{"formula": "Ge(100)-(2×1), with one H on each dimer atom", "case": "etch step (*Ge)2GeI2 → the surface without it + GeI2(g) (GeI2 leaving; once the site has reacted with 1 HI), 1.28 nm² cell", "xc": "r2SCAN+rVV10", "remark": "the saddle may be that of another motion", "change in the cell's outward dipole (at the transition state, from the surface before the step) [e Å]": -0.25}
{"formula": "clean (11-20) AlN", "case": "reaction CBr4(g) → CBr3* + Br* (dissociative adsorption; CBr3 goes to the N atom and Br to the Al atom) at two bonded surface atoms (bare Al and bare N), simulation cell of area 1.07 nm²", "xc": "r2SCAN+rVV10", "change in the cell's outward dipole (after the step, with any gaseous product gone, from the surface before the step) [e Å]": -0.05}
{"formula": "OH-terminated α-cristobalite SiO2(101) with 4.9 OH nm⁻² as single silanols", "case": "reaction O-Zr(NEtMe)3* + OH → O-Zr(NEtMe)2(NMeCHMe)* + H2O (hydrogen abstraction by a radical; following O-H* + Zr(NEtMe)4 → O-Zr(NEtMe)3* + HNEtMe; the grafted Zr is bonded to one O and one OH of the surface), simulation cell of area 1.63 nm²", "xc": "r2SCAN+rVV10", "change in the cell's outward dipole (after the step, with any gaseous product gone, from the surface before the step) [e Å]": 0.11}
{"formula": "hydroxylated rutile SnO2(110), with 4.7 terminal OH and 4.7 bridging OH per nm²", "case": "reaction O-SnI3* + H2O → O-SnI2(OH)* + HI (co-reactant's ligand exchange; following O-H* + SnI4 → O-SnI3* + HI; the grafted Sn is bonded to one O and one OH of the surface), simulation cell of area 1.29 nm²", "xc": "r2SCAN+rVV10", "remark": "sensitive to the slab's thickness", "change in the cell's outward dipole (after the step, with any gaseous product gone, from the surface before the step) [e Å]": 0.06}
{"formula": "clean (11-20) AlN", "case": "neutral Be atom on Al's site, simulation cell of area 1.07 nm²", "xc": "r2SCAN+rVV10", "remark": "includes a rearrangement of the surface", "change in the cell's outward dipole (with Be in the top atomic layer, from the slab with Be in the fifth atomic layer) [e Å]": 0.00, "change in the cell's outward dipole (with Be in the second atomic layer, from the slab with Be in the fifth atomic layer) [e Å]": 0.14, "change in the cell's outward dipole (with Be in the third atomic layer, from the slab with Be in the fifth atomic layer) [e Å]": 0.15, "change in the cell's outward dipole (with Be in the fourth atomic layer, from the slab with Be in the fifth atomic layer) [e Å]": 0.14}
{"formula": "Si(110) surface with each topmost Si atom bonded to one H atom", "case": "etch step (*Si)(*SiH)2SiH + H2O2(g) → (*Si)(*SiH)SiH(OH) + *SiH(OH) (H2O2 breaking the Si-Si chain bond), in-plane cell area of 1.25 nm²", "xc": "r2SCAN+rVV10", "change in the cell's outward dipole (after the step, with any gaseous product gone, from the surface before the step) [e Å]": 0.01}
{"formula": "GaP(001)-(2×4) with mixed dimers and no other adsorbates", "case": "reaction AsH3(g) + Cl* → AsH2* + HCl(g) (exchange with a surface group; the molecule's H atom bonds to the surface group's Cl atom, and the rest of the molecule stays on the surface) at a surface Ga atom, hydrogen attached to an adjacent phosphorus atom, in-plane cell area 2.36 nm²", "xc": "r2SCAN+rVV10", "change in the cell's outward dipole (after the step, with any gaseous product gone, from the surface before the step) [e Å]": 0.25}
{"formula": "Cl/NH-terminated β-Si3N4(0001) (6.0 Cl/nm², 6.0 NH/nm²)", "case": "etch step (*N)2SiCl2 + HF(g) → (*N)SiCl2F + *NH (HF breaking the Si-N back bond; once the site has reacted with 1 HCl; the site also has a dative bond to *NH2), in-plane cell area of 1.50 nm²", "xc": "r2SCAN+rVV10", "remark": "includes the relief of any strain from the step before; other bonds change too", "change in the cell's outward dipole (with the products adsorbed, from the surface before the step) [e Å]": 0.29}